When Ir$_{2}$InK$_{3}$O$_{9}$ (#164) is calculated with r2SCAN, the max. atomic moment is 0.89 Bohr magnetons, the saturation magnetization is 0.00 T and the energy advantage of parallel spin alignment over the best alternative arrangement is -208 meV per magnetic atom.